DFT results

compound; space group; method; result
Rb2Ge2O3; I213; r²SCAN+rVV10; magnetic moment 0.0 μB per atom
CsLuO2; R-3m; G₀W₀@r²SCAN (with r²SCAN's spin-orbit coupling added); computed excess of the least direct gap over the band gap by G0W0 with spin-orbit coupling 0.34 eV